First-principles data

Sc2TcAl in Fm-3m; DFT-r2SCAN; density 4.96 g/cm³; energy above competing phases 31 meV/atom; cohesive energy 4.87 eV/atom; states at Fermi level 0.49 per eV per atom